Calculations on LiPd₂Sc (space group Fm-3m) with r2SCAN yield a R at 589 nm of 52.58 %, a refractive index at a wavelength of 589 nm of 2.039, an extinction coefficient k at 589 nm of 2.822, a refractive index at a wavelength of 193 nm of 1.088 and an extinction coefficient k at 193 nm of 1.984. With PBEsol, we obtain for CuHfLiNbSn₄ (space group Pmm2) (lattice fixed to that of HfZrLiCuSn₄) a R at 589 nm of 55.77 %, a refractive index at a wavelength of 589 nm of 3.536, an extinction coefficient k at 589 nm of 3.377, a refractive index at a wavelength of 193 nm of 0.948 and an extinction coefficient k at 193 nm of 2.569. With revTPSS, we obtain for IrO₃Ru (space group Pm-3m) (remark: doubtful) a R at 589 nm of 76.54 %, a refractive index at a wavelength of 589 nm of 0.885, an extinction coefficient k at 589 nm of 3.397, a refractive index at a wavelength of 193 nm of 2.082 and an extinction coefficient k at 193 nm of 1.644. With PBEsol, we obtain for CaCoNiSi₂ (space group P4₂/mmc) a R at 589 nm of 49.40 %, a refractive index at a wavelength of 589 nm of 2.216, an extinction coefficient k at 589 nm of 2.679, a refractive index at a wavelength of 193 nm of 1.960, an extinction coefficient k at 193 nm of 1.782 and a softest optical mode frequency at q = 0 (negative if unstable) of 115.8 cm-1. Calculations on Nb3MoRu2 (space group P4/mmm) (+1.5% uniaxial strain along [001], other dimensions held) with MS0 yield a R at 589 nm of 63.01 %, a refractive index at a wavelength of 589 nm of 4.399, an extinction coefficient k at 589 nm of 4.293, a refractive index at a wavelength of 193 nm of 0.953 and an extinction coefficient k at 193 nm of 3.104. Calculations on Ag₂GeSTe₂ (space group Cmc2₁) with PBEsol yield a R at 589 nm of 29.98 %, a refractive index at a wavelength of 589 nm of 2.906, an extinction coefficient k at 589 nm of 1.159, a refractive index at a wavelength of 193 nm of 1.534 and an extinction coefficient k at 193 nm of 1.944. Calculations on Pt₂Si₂TiW (space group P2₁/m) with MS0 yield a R at 589 nm of 49.43 %, a refractive index at a wavelength of 589 nm of 3.694, an extinction coefficient k at 589 nm of 2.681, a refractive index at a wavelength of 193 nm of 2.096 and an extinction coefficient k at 193 nm of 2.295. With r2SCAN, we obtain for Bi₅GeS₄ (space group I4/m) a R at 589 nm of 53.66 %, a refractive index at a wavelength of 589 nm of 2.678, an extinction coefficient k at 589 nm of 3.096, a refractive index at a wavelength of 193 nm of 1.042 and an extinction coefficient k at 193 nm of 1.567. Calculations on GeSn₃Te₄ (space group P2/c) (uniaxially strained by -3% along [001]) with mBJ yield a R at 589 nm of 71.50 %, a refractive index at a wavelength of 589 nm of 3.487, an extinction coefficient k at 589 nm of 5.367, a refractive index at a wavelength of 193 nm of 1.356 and an extinction coefficient k at 193 nm of 1.794. With r2SCAN, we obtain for Al₂Au₂Ni₂TiZr (space group P3m1) a R at 589 nm of 50.94 %, a refractive index at a wavelength of 589 nm of 3.969, an extinction coefficient k at 589 nm of 2.769, a refractive index at a wavelength of 193 nm of 1.603 and an extinction coefficient k at 193 nm of 2.176. Calculations on AsIn₆Sb₅ (space group Pmmm) with PBEsol yield a R at 589 nm of 79.87 %, a refractive index at a wavelength of 589 nm of 2.628, an extinction coefficient k at 589 nm of 6.249, a refractive index at a wavelength of 193 nm of 0.299 and an extinction coefficient k at 193 nm of 2.227. Calculations on In₄Mn₄Nb₃Ta₅ (space group I4mm) (at a pressure of 5 GPa) with PBEsol yield a R at 589 nm of 60.01 %, a refractive index at a wavelength of 589 nm of 4.394, an extinction coefficient k at 589 nm of 3.855, a refractive index at a wavelength of 193 nm of 1.308 and an extinction coefficient k at 193 nm of 2.870. Calculations on AsBi₃Ga₄ (space group P-43m) with r2SCAN yield a R at 589 nm of 39.65 %, a refractive index at a wavelength of 589 nm of 3.587, an extinction coefficient k at 589 nm of 1.653, a refractive index at a wavelength of 193 nm of 0.847 and an extinction coefficient k at 193 nm of 2.200. With TPSS, we obtain for 4H-Ge (space group P6₃/mmc) ([11-20], [1-100] shear strain component = +3%) (remark: doubtful: the k-mesh, or the interpolation on it, may be too coarse) a R at 589 nm of 49.02 % and a refractive index at a wavelength of 589 nm of 4.781. Experimentally, unstrained Ge (amorphous) has a refractive index of 4 (long-wavelength limit). With r2SCAN, we obtain for Au₄CaP₂ (space group Cmmm) a R at 589 nm of 52.42 %, a refractive index at a wavelength of 589 nm of 3.186, an extinction coefficient k at 589 nm of 3.043, a refractive index at a wavelength of 193 nm of 1.570 and an extinction coefficient k at 193 nm of 1.580. Calculations on KO₃RbSn₂ (space group R-3m) with HSE06 (remark: doubtful: the k-mesh, or the interpolation on it, may be too coarse) yield a R at 589 nm of 12.39 %, a refractive index at a wavelength of 589 nm of 2.053 and an extinction coefficient k at 589 nm of 0.229. With r2SCAN, we obtain for Ba₃Ni₂O₁₂Sb₂Sr (space group P-4m2) (remark: doubtful: a missing or small moment may come from starting with too little spin, or none) a R at 589 nm of 33.44 %, a refractive index at a wavelength of 589 nm of 1.486, an extinction coefficient k at 589 nm of 1.658, a refractive index at a wavelength of 193 nm of 1.888 and an extinction coefficient k at 193 nm of 0.115. Calculations on AsB₂In₃Sb₄ (space group Imm2) with r2SCAN yield a R at 589 nm of 38.41 %, a refractive index at a wavelength of 589 nm of 3.774, an extinction coefficient k at 589 nm of 1.311, a refractive index at a wavelength of 193 nm of 0.984 and an extinction coefficient k at 193 nm of 2.336. Calculations on Cu₃Pt (space group Pmm2) (uniaxially strained by -2% along [010]) with PBEsol yield a R at 589 nm of 64.74 %, a refractive index at a wavelength of 589 nm of 2.308, an extinction coefficient k at 589 nm of 3.904 and an extinction coefficient k at 193 nm of 1.680. With PBEsol, we obtain for CoGa₂HgSr (space group P4/mmm) a R at 589 nm of 56.31 %, an extinction coefficient k at 589 nm of 3.404, a refractive index at a wavelength of 193 nm of 0.936 and an extinction coefficient k at 193 nm of 1.877. Calculations on PdRuSi₂ (space group P4mm) (lattice fixed to that of NiPdSi₂) with PBEsol yield a R at 589 nm of 52.20 %, a refractive index at a wavelength of 589 nm of 3.959, an extinction coefficient k at 589 nm of 2.921, a refractive index at a wavelength of 193 nm of 2.254 and an extinction coefficient k at 193 nm of 2.380. With PBEsol, we obtain for FeNi9Cu2 (space group P4/mmm) a R at 589 nm of 69.18 %, a refractive index at a wavelength of 589 nm of 2.246, an extinction coefficient k at 589 nm of 4.314, a refractive index at a wavelength of 193 nm of 1.062 and an extinction coefficient k at 193 nm of 2.014. With WC, we obtain for In₅RhSc (space group P4/mmm) a R at 589 nm of 58.77 %, a refractive index at a wavelength of 589 nm of 3.390, an extinction coefficient k at 589 nm of 3.690, a refractive index at a wavelength of 193 nm of 0.752 and an extinction coefficient k at 193 nm of 2.222. With r2SCAN, we obtain for C₂CdGaNb₄ (space group P-6m2) a R at 589 nm of 43.95 %, a refractive index at a wavelength of 589 nm of 3.224, an extinction coefficient k at 589 nm of 2.272, a refractive index at a wavelength of 193 nm of 2.069 and an extinction coefficient k at 193 nm of 2.499. Calculations on Au₂CuIn (space group P4/mmm) (lattice fixed to that of Ni₂CuIn) with r2SCAN yield a R at 589 nm of 84.47 %, a refractive index at a wavelength of 589 nm of 0.571, an extinction coefficient k at 589 nm of 3.500, a refractive index at a wavelength of 193 nm of 1.558 and an extinction coefficient k at 193 nm of 1.461. Calculations on MoSi₂Ta₅ (space group P-4m2) with PBEsol yield a R at 589 nm of 53.25 % and a refractive index at a wavelength of 193 nm of 1.802. Calculations on Co4NiCu (space group P3m1) with r2SCAN yield a R at 589 nm of 64.73 %, a refractive index at a wavelength of 589 nm of 3.088, an extinction coefficient k at 589 nm of 4.279, a refractive index at a wavelength of 193 nm of 1.452 and an extinction coefficient k at 193 nm of 1.621. Calculations on B2 RuTa (space group Pm-3m) with AM05 yield a R at 589 nm of 49.64 %, a refractive index at a wavelength of 589 nm of 4.385, an extinction coefficient k at 589 nm of 2.415, a refractive index at a wavelength of 193 nm of 1.292 and an extinction coefficient k at 193 nm of 3.227. With r2SCAN, we obtain for Al₂Ti (space group Cmmm) ([001], [010] shear strain component = +2.25%) a R at 589 nm of 56.07 %, a refractive index at a wavelength of 589 nm of 3.224, an extinction coefficient k at 589 nm of 3.393, a refractive index at a wavelength of 193 nm of 1.480 and an extinction coefficient k at 193 nm of 3.115. Calculations on C₂GaNb₄P (space group P-6m2) with LDA yield a R at 589 nm of 51.34 %, a refractive index at a wavelength of 589 nm of 3.819, an extinction coefficient k at 589 nm of 2.858, a refractive index at a wavelength of 193 nm of 2.108 and an extinction coefficient k at 193 nm of 2.599. With r2SCAN, we obtain for Y₂Zn₁₇ (space group R-3m) (biaxially strained by +2.4% in the (0001) plane) a R at 589 nm of 63.32 %, a refractive index at a wavelength of 193 nm of 0.437 and an extinction coefficient k at 193 nm of 2.108. Calculations on NdRh6Ge4 (space group P-6m2) (at 16 GPa) with PBEsol yield a R at 589 nm of 53.14 %, a refractive index at a wavelength of 193 nm of 1.957 and an extinction coefficient k at 193 nm of 1.954.